Computed values

We ran r²SCAN on MgZn5Sc3As6 [R3] and found that its density is 5.397 g/cm³, its mean distance to the nearest neighbour is 2.556 Å, its lattice constant a is 7.168 Å, its lattice constant c is 19.41 Å, its mean distance from Mg to its 4 nearest neighbours is 2.558 Å and its mean distance from Zn to its 4 nearest neighbours is 2.514 Å.
When magnesium tin phosphide (MgSnP) [P4/nmm, no. 129] is calculated with PBEsol, the density of states within about 0.2 eV of the Fermi level is 0.244 states/eV per atom, the shear modulus (Hill average) is 18.02 GPa, the Young's modulus (Hill average) is 47.05 GPa, the elastic constant C11 is 58.87 GPa, the elastic constant C12 is 39.78 GPa and the elastic constant C13 is 23.67 GPa.